Simulation summary

| Crystal | Case | Theory | Remark | Result |
|---|---|---|---|---|
| amorphous SiO2 with 4.1 OH per nm² | reaction C8H11O3Si* + H* → C8H12O3Si at a full inhibitor layer of trimethoxy(phenyl)silane (bound by SiPh(OMe)3 + H* → SiC8H11O2* + CH4O; 2.1 per nm²), 1.45 nm² cell | r2SCAN+rVV10 | this method missed its lab check on layers' densities and losses; one patch of a glass that a learned potential made; the reference surface relaxed to a lower form; the slab has a lower form | activation energy 1.75 eV; energy of reaction to the adsorbed products 1.74 eV; energy change of reaction, with the gaseous product released from the surface 2.90 eV; desorption energy of the gaseous by-product 1.17 eV |
| low-density non-crystalline InGaZnO4 (mass density 4.75 g/cm³) | O atom (neighbours Ga at 1.83 Å (which has 4 O), In at 2.14 Å (6 O), In at 2.14 Å (5 O)), defect-free, quenched sample 2, 1 eV broadening, energy scale calibrated to ZnO's measured peak | r2SCAN with a full core hole | such values missed their lab check; a learned potential made the glass | oxygen K-edge XAS onset (0.25 Mb cross-section threshold) 531.52 eV; centroid energy of the O K-edge absorption spectrum between 528 and 548 eV 538.59 eV; 1st peak energy in O K-XANES (of 3 peaks) 533.4 eV; photon energy of O K-edge absorption peak 2 of 3 539.2 eV; O K-edge XAS peak energy E_peak (3rd of 3) 543.3 eV |
| P42/nmc-phase HfO2 (tetragonal) | clamped to the polar phase's (111) plane at -1% biaxial strain, in its own lowest orientation | HSE06 on r2SCAN+rVV10 geometries | the same calculation in r2SCAN+rVV10 missed its lab check | energy difference from the polar Pca2_1 film, E − E_film(Pca2_1) 69.6 meV per formula unit |
| the reaction Zn(C2H5)2F* + MoO2F* → MoO2(C2H5)F* + Zn(C2H5)F* on Mo(110) | - | r2SCAN+rVV10//rev-vdW-DF2 | the same calculation in rev-vdW-DF2 missed its lab check; a bond is so stretched that an adsorbate may be little more than its pieces; the barrier may be far too high, as the path may not begin at the reactant's lowest pose; only an estimate, as no saddle converged | activation barrier from reactants adsorbed at infinite separation 1.34 eV |